Simulation summary

Task: estimate the hybrid DFT (HSE06) result for the (110) surface of Fe4PtPd2Ni3 in P4mm (5.5 Å film).
Answer: net spin moment 1.67 Bohr magnetons per atom

Task: estimate the hybrid DFT (HSE06) result for the (311) surface of L12 PtNi3 in Pm-3m (4.3 Å film) (remark: doubtful).
Answer: net spin moment 0.90 Bohr magnetons per atom

Q: What does DFT (r2SCAN) give for Ni3Sn-type Ni3In?
A: The net spin moment is 0.21 Bohr magnetons per atom.

Task: estimate the DFT (r2SCAN) result for Ag3 Al2 Cu3 Ni2 in Pm.
Answer: net spin moment 0.09 Bohr magnetons per atom

Task: estimate the r2SCAN+D3(BJ) result for an ultrathin sheet of Hf3 S10 V2 in C2/m (1 layer).
Answer: net spin moment 0.13 Bohr magnetons per atom

Task: estimate the DFT (PBEsol) result for Zr3TiVAg in I4/mmm (remark: doubtful).
Answer: net spin moment 0.07 Bohr magnetons per atom

Q: What does DFT (r2SCAN) give for the (11-20) surface plane of Ni1 Rh3 Ru4 in P-6m2 (5.4 Å film)?
A: The net spin moment is 0.51 Bohr magnetons per atom.

Task: estimate the DFT (PBEsol) result for the (001) surface plane of Fe1 Rb1 S2 in C2/c (4.8 Å film).
Answer: net spin moment 0.73 Bohr magnetons per atom

Q: What does HSEsol give for a (100)-oriented film of Fe3 Ir8 (about 8 Å thick ({510} on the underlying cubic axes), with Rh for the outermost Ir)?
A: The net spin moment is 1.11 Bohr magnetons per atom.

Task: estimate the DFT (LDA) result for Al5 Cr3 V1 in Imm2.
Answer: net spin moment 0.19 Bohr magnetons per atom

Q: What does DFT (r2SCAN) give for Cl1 Eu1 H1 in P4/nmm?
A: The net spin moment is 2.33 Bohr magnetons per atom.

Task: estimate the DFT (LDA) result for the (100) surface of Co2NiAl in I-4m2 (7.3 Å film).
Answer: net spin moment 0.63 Bohr magnetons per atom